Simulation summary

LDA run on Hf1 Nb7 Ta1 in No. 8 (remark: doubtful: it includes the strain energy of another functional's geometry) finished: mixing energy relative to Ta2Nb7 and Hf2Nb7 in the C2/m structure = 4.968 meV per atom